Simulation summary

ordered BaMg₀.₅Zn₁.₅Si₂ [P4̄m2, tetragonal], K_Ba center, 1/8 substitution by HSE (remark: doubtful) -> density of states within about 0.4 eV of the Fermi level 0.205 states/eV per atom
BaPtSi₃ [I4mm, tetragonal], Pt_Si⁰ center (5-fold site), 25-atom supercell, referenced to the pure elements by GGA-PBEsol -> formation energy -0.74 eV